Calculated properties

formula & method & remark & result \\
\hline
FeNi(101)/CoSn(0001) & r²SCAN+rVV10 & - & work of separation 4.20 J m-2; contact potential difference -0.03 eV \\
Pnma IrSi(101) on Fm-3m PbSe(100) & r²SCAN+rVV10 & this method failed a lab check: work of separation & work of separation 1.06 J m-2 \\
R-3c Al2O3(01-12) on P3121 AlAsO4(01-12) & r²SCAN+rVV10 & - & work of separation 1.76 J m-2; dipole-induced potential shift at the interface -0.55 eV \\
AlN(11-20)/SrO(100) & r²SCAN+rVV10 & - & work of separation 2.32 J m-2; closest atomic contact across the interface 1.99 Å; dipole-induced potential shift at the interface 4.26 eV \\
TaP(001)/MgPdF6(11-20) & r²SCAN+rVV10 & this method failed a lab check: work of separation & work of separation 4.46 J m-2 \\
Si3N4(10−10) (α-silicon nitride structure)/Pd(111) interface & r²SCAN+rVV10 & this method failed its lab check & work of separation 2.13 J m-2; work of adhesion Wad (at most 2γ_metal) 2.13 J m-2 \\
Fd-3m C(110) on I-42d AgAlTe2(110) & r²SCAN+rVV10 & - & work of separation 1.38 J m-2; dipole-induced potential shift at the interface 0.56 eV \\
hexagonal CdS(0001)A/rhombohedral Al2O3(0001) & r²SCAN+rVV10 & - & work of separation 1.26 J m-2; dipole-induced potential shift at the interface -0.11 eV \\
HfS2(0001)/CuCl(111)A & r²SCAN+rVV10 & - & work of separation 0.54 J m-2; dipole-induced potential shift at the interface 0.37 eV \\
GeAsSe(001)/In2O3(100) & r²SCAN+rVV10 & - & work of separation 0.37 J m-2; dipole-induced potential shift at the interface -1.26 eV \\
Cu3TaS4(110)/AlGaAs2(112) [zincblende (110)] & r²SCAN+rVV10 & - & work of separation 0.74 J m-2; dipole-induced potential shift at the interface 1.52 eV \\
Zr5Te6(11-20)/SiO2(110) (I-42d) & r²SCAN+rVV10 & this method failed a lab check: work of separation & work of separation 0.83 J m-2 \\
cubic HfO2(111)/SiC(111)B (F-43m) & r²SCAN+rVV10 & - & work of separation 1.26 J m-2; closest atomic contact across the interface 1.69 Å; dipole-induced potential shift at the interface -1.96 eV \\
Cu3TaSe4(110)/CdTe(110) & r²SCAN+rVV10 & - & work of separation 0.40 J m-2 \\
fcc Co(111)/BP(111)B & r²SCAN+rVV10 & this method failed a lab check: work of separation & work of separation 2.61 J m-2 \\
Nb4O5(201)/TlInS2(0001) & r²SCAN+rVV10 & this method failed a lab check: work of separation & work of separation 0.33 J m-2 \\
trigonal GeO2(10-10)/ilmenite-type CaSnO3(0001) & r²SCAN+rVV10 & - & work of separation 1.15 J m-2; closest atomic contact across the interface 1.82 Å; dipole-induced potential shift at the interface 4.38 eV \\
Hf3AlN(010)/NbAs(001) & r²SCAN+rVV10 & the work of separation and contact potential missed their lab checks & work of separation 3.35 J m-2; contact potential difference -0.24 eV \\
rhombohedral Ga2O3(0001)/AlF3(10-11) & r²SCAN+rVV10 & - & work of separation 1.22 J m-2 \\
I-42d SiO2(101) on P-3m1 CaCd2Sb2(10-11) & r²SCAN+rVV10 & - & work of separation 0.46 J m-2 \\
SiC2N4(111)/Te4O9(0001) & r²SCAN+rVV10 & - & work of separation 0.63 J m-2 \\
BaAg5(0001)/B(10-11) & r²SCAN+rVV10 & this method failed a lab check: work of separation & work of separation 2.08 J m-2 \\
Fm-3m CaF2(110) on Cmc21 SrBi2Ta2O9(100) & r²SCAN+rVV10 & - & work of separation 0.61 J m-2; dipole-induced potential shift at the interface 0.43 eV \\
MgGeP2(001)/Ge(100) & r²SCAN+rVV10 & - & work of separation 1.36 J m-2; dipole-induced energy shift at the interface 0.06 eV \\